Calculated properties

- a shorted capacitor of polar (Pca21) HfO2 (001) between Mo(110) electrodes, 8 cation planes thick, bcc Mo strained to fit the film, abrupt single-domain model, polarization counted from cubic fluorite, with 1/2 H added for each outermost cation at its top interface: TASK on r2SCAN+rVV10 geometries (remark: not checked against measurements) average electron barrier of the two contacts, poled up minus poled down 0.00 eV
- a shorted capacitor of polar (Pca21) Hf0.5Zr0.5O2 (111) between Ru(0001) electrodes, 6 cation planes thick, ordered alloy, hcp Ru strained to fit the film, abrupt single-domain model, polarization counted from cubic fluorite, with Ta in place of the metal of the electrode's first plane at its top interface: r2SCAN+rVV10 (remark: not checked against measurements; an electrode reconstructed) average electron barrier of the two contacts, poled up minus poled down -0.17 eV, excess energy of the P↑ state over the P↓ state 0.21 J/m², first-order estimate of the voltage applied to the top electrode for equal stability of both polarities -0.31 V
- polar Pca2_1 ZrO₂(111) slab between the (0001) faces of two ruthenium electrodes shorted together, 6 cation planes thick, hcp Ru strained to fit the film, abrupt single-domain model, polarization counted from cubic fluorite, with 1 O removed for each outermost cation at its top interface: PBEsol on r2SCAN+rVV10 geometries (remark: not checked against measurements) average electron barrier of the two contacts, poled up minus poled down -0.22 eV, excess energy of the P↑ state over the P↓ state 0.26 J/m²
- a shorted capacitor of polar (Pca21) Hf0.5Zr0.5O2 (001) between W(110) electrodes, 8 cation planes thick, ordered alloy, bcc W strained to fit the film, abrupt single-domain model, polarization counted from cubic fluorite, with Sc in place of all the outermost cations and 1/2 O removed for each outermost cation at its top interface: RPBE on r2SCAN+rVV10 geometries (remark: not checked against measurements) average electron barrier of the two contacts, poled up minus poled down -1.03 eV, excess energy of the P↑ state over the P↓ state -0.11 J/m²